Computed values

DFT (PBE) predicts that CsSbF6 (R-3m) has a density of 3.68 g/cm³, an energy above competing phases of -124 meV/atom and a cohesive energy of 3.86 eV/atom.
r2SCAN+U predicts that BaNd2Fe2O7 (P42/mnm, No. 136) (remark: 4f moments left out) has a largest atomic moment of 3.89 μB, a magnetisation of 0.00 T and a lead of parallel spins over the best other order of -259 meV per magnetic atom.
HSE06 hybrid DFT gives Na2TiN2 (P42/mcm, No. 132) a volume of 18.4 Å³/atom.
r2SCAN+rVV10 gives ordered Rb0.5Li1.5S (P-3m1, No. 164) a density of 2.48 g/cm³, an energy above competing phases of 44 meV/atom and a cohesive energy of 3.39 eV/atom.
r2SCAN meta-GGA gives HfOsGa2 (Cmcm, No. 63) a density of 12.86 g/cm³, an energy above competing phases of 153 meV/atom, a cohesive energy of 5.39 eV/atom and a states at Fermi level of 0.64 per eV per atom.
r2SCAN+rVV10 predicts that AuI2Br (P-1, No. 2) has a volume of 34.7 Å³/atom.
r2SCAN+U predicts that lithium vanadium diphosphate (P21, No. 4) has a bulk modulus of 70 GPa.
r2SCAN meta-GGA predicts that FeVF6 (R-3, No. 148) has a volume of 12.6 Å³/atom.
r2SCAN+U gives lithium rhenate(VII) (Fdd2, No. 43) a net moment of 0.00 μB/atom.
r2SCAN meta-GGA predicts that TlNiCoSe2 (P4/nmm, No. 129) has a volume of 20.6 Å³/atom.
HSE06 hybrid DFT gives chalcopyrite AuInTe2 a computed band gap of 0.05 eV.
r2SCAN meta-GGA gives Ba3Zn2Ga4 (P-62m, No. 189) a net moment of 0.03 μB/atom.